DFT results

formula  symmetry  system  functional  remark  l = 1 component of the spin population in the atom's PAW sphere [electrons]
monoclinic HfO2  P21/c  Ba on Hf's site next to N on O's site, charge +2, spin 1/2, on the O site with 3 Hf at a mean 2.08 Å, about C1 symmetry, nucleus: N with 2 O at 1.34 to 1.36 Å, 2 Hf at 2.26 to 2.67 Å and 1 Ba at 2.85 Å, part of the defect and with the most spin  HSE06  -  0.457
ordered Hf$_{0.5}$Zr$_{0.5}$O$_{2}$  Pc, no. 7  Sb$_\text{Hf}$, polar orthorhombic phase, Hf and Zr in alternate (001) planes, charge 0, spin 1/2, about C1 symmetry, nucleus: O with 1 Sb at 2.04 Å, 1 Hf at 2.13 Å and 1 Zr at 2.17 Å, 2.04 Å from the atom with the most spin  HSE06  this charge is never the stable one  0.108
bixbyite diindium trioxide  -  (Zn$_\text{In}$ + N$_\text{O}$) complex, charge +1, spin 1/2, on the In site with 6 O at a mean 2.19 Å, about C1 symmetry, nucleus: O with 4 In at 2.14 to 2.24 Å, 2.73 Å from the atom with the most spin  HSE06  -  0.028
sapphire (aluminum(III) oxide)  -  (Ga$_\text{Al}$ + C$_\text{Al}$) complex, charge 0, spin 1/2, about C1 symmetry, nucleus: O with 1 C at 1.39 Å and 3 Al at 1.97 to 2.18 Å, 1.39 Å from the atom with the most spin  HSE06  this charge is never the stable one  0.041
BN  F-43m  Be on B's site next to interstitial H, charge -1, spin 1/2, about C3v symmetry, nucleus: N with 3 B at 1.51 to 1.54 Å and 1 Be at 1.68 Å, 1.84 Å from the atom with the most spin, mean of 3 alike  HSE06  this charge is never the stable one  0.039
rutile tin(IV) oxide  -  Rh$_\text{Sn}$, charge 0, spin 1/2, about D2h symmetry, nucleus: O with 1 Rh at 1.97 Å and 2 Sn at 2.10 Å, 1.97 Å from the atom with the most spin, mean of 2 alike  HSE06  -  0.077
monoclinic gallium sesquioxide  -  K$_\text{Ga}$, charge +1, spin 3/2, on the Ga site with 4 O at a mean 1.84 Å, about C1 symmetry, nucleus: O with 2 Ga at 1.87 to 1.94 Å and 1 K at 2.35 Å, 3.84 Å from the atom with the most spin  HSE06  a lower, rearranged state exists  0.613
hafnon (hafnium(IV) silicate)  -  (Y$_\text{Hf}$ + La$_\text{Hf}$) complex, charge 0, spin 1, about C1 symmetry, nucleus: O with 1 Si at 1.62 Å, 1 Hf at 2.15 Å and 1 Y at 2.60 Å, 6.67 Å from the atom with the most spin  HSE06  the defect's images may have set the spin's place  0.398
zircon-type ZrSiO$_{4}$  -  Y$_\text{Zr}$, charge +1, spin 1, about C1 symmetry, nucleus: O with 1 Si at 1.60 Å, 1 Zr at 2.17 Å and 1 Y at 2.34 Å, 3.15 Å from the atom with the most spin  HSE06  -  0.060
anatase titanium(IV) oxide  I4$_{1}$/amd, no. 141  (H$_\text{i}$ + Mg$_\text{Ti}$) complex, charge 0, spin 1/2, about Cs symmetry, nucleus: O with 2 Ti at 2.06 Å and 1 Mg at 2.18 Å, with the most spin  HSE06  this charge is never the stable one  0.708
wurtzite gallium mononitride  P6$_{3}$mc, no. 186  (Zn$_\text{Ga}$ + Be$_\text{Ga}$) complex, charge -1, spin 1/2, about C1 symmetry, nucleus: N with 1 Be at 1.83 Å and 3 Ga at 1.94 to 1.95 Å, 2.82 Å from the atom with the most spin  HSE06  -  0.053
argutite (germanium(IV) oxide)  -  Pd$_\text{Ge}$, charge -1, spin 1/2, about C2h symmetry, nucleus: O with 3 Ge at 1.84 to 1.90 Å, 4.4 Å from the atom with the most spin, mean of 2 alike  HSE06  -  0.008